{"compound": "BaSr2CaS4", "space_group": "Cmmm", "system": "-3% biaxial strain in the (001) plane", "method": "MS0", "reciprocal of the direction-averaged inverse hole effective mass [m0]": 0.602, "strain energy per atom [meV per atom]": 18.09, "⟨σ_∥⟩ (tension positive) [GPa]": -3.474}
{"compound": "Li2PbF6", "space_group": "P321", "method": "LDA", "remark": "doubtful: it includes the strain energy of another functional's geometry", "ΔH_f [eV atom⁻¹]": -2.61}
{"compound": "Ta3GaC2", "space_group": "P63/mmc", "method": "SCAN", "remark": "doubtful: it includes the strain energy of another functional's geometry", "ΔH_f [eV atom⁻¹]": -0.59}
{"compound": "HgPb3Se2Te2", "space_group": "Cmmm", "system": "+1.2% (010) biaxial strain", "method": "PBEsol", "cell volume per atom [Å³ per atom]": 30.2}